Q: What does PBEsol give for AuGeSb (F-43m)?
A: The atomic volume is 23 Å³/atom.

Task: estimate the PBEsol result for Mo16AgAu (C2/m, no. 12) (+0.8% [100] uniaxial strain).
Answer: atomic volume 16 Å³/atom

Task: estimate the PET-OMat-S (machine-learned potential) result for FeTi2Te4 (C2/m, no. 12).
Answer: atomic volume 23 Å³/atom

Q: What does rev-vdW-DF2 give for BaTaP2 (R-3m, no. 166)?
A: The atomic volume is 23 Å³/atom.

Task: estimate the r2SCAN result for Pb3P2Se6 (P-3, no. 147) (-2% [1-100] uniaxial strain).
Answer: atomic volume 29 Å³/atom

Q: What does PBEsol give for SrPb2Sb2 (R-3m)?
A: The atomic volume is 34 Å³/atom.

Q: What does SevenNet-0 (machine-learned potential) give for RuCo2NiAl4 (P4/mmm, no. 123) (biaxially strained by +2.4% in the (100) plane)?
A: The atomic volume is 12 Å³/atom.

Q: What does EAM (force field) give for Cu7PtAu (Imm2, no. 44) (biaxially strained by +0.8% in the (100) plane)?
A: The atomic volume is 13 Å³/atom.